Simulation summary

Li2TeO3 (lithium tellurite) (C2/c, #15) by PBE+D3(BJ) => smallest first-neighbour distance of lithium 1.924 Å, longest Li bond length in the first coordination shell 1.986 Å
Sc5Al3N8 (P-6m2) by MACE-MPA-0 (machine-learned potential) => bulk modulus B0 170 GPa
SnO2 (P63mc), +1.5% biaxial strain in the (0001) plane by CHGNet 0.3.0+D3(BJ) (machine-learned potential) => strain-induced change in total energy 4.649 meV per atom, mean biaxial stress (tension positive) 3.995 GPa
CHf4N3 (C2/m, #12), ordered C2/m structure with 42% unlike-atom pairs by r2SCAN meta-GGA => mean atomic volume 11.7 Å3/atom
S3Se3Sn2Zr, nanosheet by GGA-PBEsol (remark: doubtful) => electron affinity χ 5.73 eV
Ba2O6SnTi (P4/mmm, #123), with the lattice vectors of Sr2TiSnO6 by DFT-LDA (remark: doubtful) => harmonic average of the effective mass of holes over crystal directions 1.284 m_e
CaO2 (calcium peroxide) (I4/mmm, #139) by MACE-MPA-0 (machine-learned potential) => mean atomic volume 12.8 Å3/atom
MoReTe4 (P-6m2, #187) by GGA-PBE => magnetic moment per atom 0.11 μB/atom